Calculated properties

crystal	symmetry	case	method	remark	result
β-Ga<sub>2</sub>O<sub>3</sub>	C2/m	C<sub>O</sub>-Fe<sub>Ga</sub> pair, lowest-energy configuration for each charge state	DD-r2SCAN	not checked against measurements	charge-state -1 relaxation volume, Fermi level pinned to the valence band edge 7.2 Å3; relaxation volume in charge state -1 with the Fermi level at the conduction band minimum 0.0 Å3
baddeleyite-type HfO<sub>2</sub>	-	C<sub>O</sub>-Ca<sub>Hf</sub> pair, lowest-energy configuration for each charge state	r2SCAN meta-GGA	not checked against measurements	charge-state -1 relaxation volume, Fermi level pinned to the valence band edge 11.7 Å3; relaxation volume in charge state -1 with the Fermi level at the conduction band minimum 10.8 Å3
GaAs	-	V<sub>Ga</sub>-H<sub>i</sub> pair, lowest-energy configuration for each charge state	HSE06 hybrid DFT	-	charge-state -2 relaxation volume, Fermi level pinned to the valence band edge -7.8 Å3; relaxation volume in charge state -2 with the Fermi level at the conduction band minimum -45.6 Å3; change in formation energy per unit tensile biaxial strain in the (001) plane for charge state -2 with the Fermi level at the valence band maximum 40 meV/%; rate of change of the formation energy with uniaxial-stress tensile strain along [110], q = -2, Fermi energy at the valence band edge, lowest value over orientations 14 meV/%; strain coefficient of the formation energy (tension positive) for uniaxial loading along [110] with free lateral relaxation, most positive over orientations, charge -2, Fermi level at E<sub>V</sub> 26 meV/%
α-Al<sub>2</sub>O<sub>3</sub>	-	C<sub>Al</sub>-Y<sub>Al</sub> pair, lowest-energy configuration for each charge state	DD-r2SCAN	not checked against measurements	charge-state +1 relaxation volume, Fermi level pinned to the valence band edge 14.9 Å3; relaxation volume in charge state +1 with the Fermi level at the conduction band minimum 23.0 Å3; change in formation energy per unit tensile biaxial strain in the (001) plane for charge state +1 with the Fermi level at the valence band maximum -246 meV/%; rate of change of the formation energy with uniaxial-stress tensile strain along [100], q = +1, Fermi energy at the valence band edge, lowest value over orientations -125 meV/%; strain coefficient of the formation energy (tension positive) for uniaxial loading along [100] with free lateral relaxation, most positive over orientations, charge +1, Fermi level at E<sub>V</sub> -48 meV/%
Ge	-	Os<sub>Ge</sub> center, lowest-energy configuration for each charge state	HSEsol	-	charge-state -1 relaxation volume, Fermi level pinned to the valence band edge -1.8 Å3; relaxation volume in charge state -1 with the Fermi level at the conduction band minimum -9.6 Å3; lowest (most negative or least positive) strain derivative of the formation energy among defect orientations, (001) biaxial tension, charge state -1, Fermi level at the valence band maximum -21 meV/%; upper bound over defect orientations of the formation energy change per unit tensile biaxial strain in the (001) plane, charge -1, Fermi level at VBM 27 meV/%; rate of change of the formation energy with uniaxial-stress tensile strain along [110], q = -1, Fermi energy at the valence band edge, lowest value over orientations -43 meV/%; strain coefficient of the formation energy (tension positive) for uniaxial loading along [110] with free lateral relaxation, most positive over orientations, charge -1, Fermi level at E<sub>V</sub> 23 meV/%
Al	Fm-3m	Au on Al's site next to a vacancy of Al, in the lowest form on its migration path	r2SCAN meta-GGA	a rival form or path lies close; the same calculation in PBEsol missed its lab check	defect relaxation volume -4.5 Å3
wurtzite AlN	P63mc	Be on Al's site next to Ca on Al's site, in its lowest form at each charge	r2SCAN meta-GGA	not checked against measurements	charge-state -1 relaxation volume, Fermi level pinned to the valence band edge 7.3 Å3; relaxation volume in charge state -1 with the Fermi level at the conduction band minimum 0.5 Å3; change in formation energy per unit tensile biaxial strain in the (001) plane for charge state -1 with the Fermi level at the valence band maximum -270 meV/%; rate of change of the formation energy with uniaxial-stress tensile strain along [100], q = -1, Fermi energy at the valence band edge, lowest value over orientations -112 meV/%; strain coefficient of the formation energy (tension positive) for uniaxial loading along [100] with free lateral relaxation, most positive over orientations, charge -1, Fermi level at E<sub>V</sub> -83 meV/%
monoclinic ZrO<sub>2</sub>	-	F<sub>O</sub>-V<sub>O</sub> pair, in the lowest-energy configuration along its migration path	r2SCAN meta-GGA	a rival form or path lies close; not checked against measurements	charge-state +1 relaxation volume, Fermi level pinned to the valence band edge -1.9 Å3; relaxation volume in charge state +1 with the Fermi level at the conduction band minimum -1.8 Å3
rock salt ZrN	Fm-3m	F<sub>N</sub>-V<sub>N</sub> pair, in the lowest-energy configuration along its migration path	RPBE	not checked against measurements	defect relaxation volume 5.2 Å3
diamond cubic Si	Fd-3m	In on Si's site next to interstitial Cr, in its lowest form at each charge	DD-r2SCAN	-	V<sub>rel</sub> (q = 0) 18.4 Å3; dE_f/dε for biaxial strain in the (001) plane, tension positive, q = 0 -144 meV/%; dE_f/dε for uniaxial stress ∥ [110] (ε > 0 in tension, q = 0, min. over orientations) -77 meV/%; highest slope of formation energy vs. tensile strain among defect orientations, uniaxial stress along [110], charge 0 -57 meV/%
ordered Hf<sub>0.5</sub>Zr<sub>0.5</sub>O<sub>2</sub>	Pc	La<sub>Hf</sub>-Y<sub>Zr</sub> pair, ordered alloy, lowest-energy configuration for each charge state	HSE06 hybrid DFT	not checked against measurements	V<sub>rel</sub> (q = 0) 20.9 Å3; dE_f/dε for biaxial strain in the (001) plane, tension positive, q = 0 -305 meV/%; formation energy change per unit tensile strain under [100] uniaxial stress, defect charge 0 -96 meV/%
alpha-quartz SiO2	P3221	C on Si's site next to interstitial K, in its lowest form at each charge	DD-r2SCAN	not checked against measurements	V<sub>rel</sub> (q = 0) 30.9 Å3
beta-Si<sub>3</sub>N<sub>4</sub>	P6<sub>3</sub>/m	C<sub>N</sub>-Mg<sub>Si</sub> pair, lowest-energy configuration for each charge state	r2SCAN meta-GGA	not checked against measurements	charge-state -1 relaxation volume, Fermi level pinned to the valence band edge 9.9 Å3; relaxation volume in charge state -1 with the Fermi level at the conduction band minimum 7.6 Å3; change in formation energy per unit tensile biaxial strain in the (001) plane for charge state -1 with the Fermi level at the valence band maximum -379 meV/%; rate of change of the formation energy with uniaxial-stress tensile strain along [100], q = -1, Fermi energy at the valence band edge, lowest value over orientations -150 meV/%; strain coefficient of the formation energy (tension positive) for uniaxial loading along [100] with free lateral relaxation, most positive over orientations, charge -1, Fermi level at E<sub>V</sub> -59 meV/%
rhombohedral perovskite LaAlO<sub>3</sub>	-	Zn<sub>Al</sub> center, lowest-energy configuration for each charge state	HSE06 hybrid DFT	rough, as the host's stress is far from linear; not checked against measurements	V<sub>rel</sub> (q = 0) 9.1 Å3
GaP	-	Hg<sub>Ga</sub> center, lowest-energy configuration for each charge state	HSE06 hybrid DFT	not checked against measurements	V<sub>rel</sub> (q = 0) 8.5 Å3; dE_f/dε for biaxial strain in the (001) plane, tension positive, q = 0 -53 meV/%; dE_f/dε for uniaxial stress ∥ [110] (ε > 0 in tension, q = 0, min. over orientations) -48 meV/%; highest slope of formation energy vs. tensile strain among defect orientations, uniaxial stress along [110], charge 0 -4 meV/%
TaN	P-62m	B trapped at a vacancy of N, B adjacent to 5 Ta	r2SCAN meta-GGA	rough, from a coarse k-mesh	defect relaxation volume 3.2 Å3